First-principles data

1. wurtzite-structure AlN containing 16.7 at.% zinc and 16.7 at.% titanium relative to total cations, (0001) film at +2% biaxial strain, one quasi-random Al32Zn8Ti8N48 cell, uniform polarization reversal through the layered hexagonal structure: r²SCAN (remark: the same calculation in r2SCAN+rVV10 missed its lab check; real films switch at far lower fields) theoretical intrinsic coercivity from the steepest slope of the polarization-reversal path, forward 20.8 MV/cm, ideal coercive field from the steepest point of the switching energy profile, backward 20.1 MV/cm